First-principles data

r2SCAN+U gives rhombohedral Cs1 Fe1 O4 Ti1 (space group R-3m) a site magnetic moment (max.) of 3.69 μB, a net magnetization of 0.00 T and a magnetic energy difference ΔE = E_other − EFM (lowest-energy other order) of -129 meV per magnetic atom.

r2SCAN gives rhombohedral K1 Na1 Sn2 Sr3 (space group R3m) a total magnetic moment per atom of 0.00 μ_B/atom.

r2SCAN predicts that hexagonal Be1 Si1 Yb1 (space group P6₃/mmc) has a K0 of 75 GPa.

r2SCAN predicts that tetragonal Mn3 Ru1 (space group I4/mmm) has a site magnetic moment (max.) of 3.72 μB, a net magnetization of 0.85 T, a spin polarization ratio at the Fermi energy (absolute value) of 65 % and a magnetic energy difference ΔE = E_other − EFM (lowest-energy other order) of -341.6 meV per magnetic atom.